PtGeS$_{4}$ in No. 12, at 600 K by r2SCAN+rVV10 => a-axis lattice thermal conductivity of a single 100 nm grain 0.97 W/(m·K), phonon thermal conductivity in the b direction inside one 100 nm grain 10 W/(m·K), κ$_{L}$ along c in a single 100 nm grain 9.3 W/(m·K)
LaCrTeO$_{6}$ in No. 163, at 300 K by r2SCAN+U => a-axis lattice thermal conductivity of a single 100 nm grain 6.2 W/(m·K), phonon thermal conductivity in the b direction inside one 100 nm grain 6.2 W/(m·K), κ$_{L}$ along c in a single 100 nm grain 4.4 W/(m·K)